Within PBEsol + Boltzmann transport, SrNi3Ge2 [#194] (remark: the same calculation in r2SCAN missed its lab check) is found to have a ρa(673 K), phonon-limited of 23.6 μΩ-cm, a phonon-limited electrical resistivity along c at 673 K of 383 μΩ-cm and a phonon-limited electrical resistivity at 673 K, averaged over directions of 34.3 μΩ-cm. Cl_O in low-density a-InGaZnO4 (5.53 g/cm³) (host O site (original neighbors: Ga 1.85 Å, Zn 1.93 Å, In 2.14 Å), Fermi level: CBM, references: 1/2 Cl2, 1/2 O2) was studied in HSE06 (relaxed in HSE06) (remark: a learned potential made the glass; not checked against measurements; one site in one model; includes a lasting rearrangement of the glass), where its E^f (q = +1) equals 1.14 eV.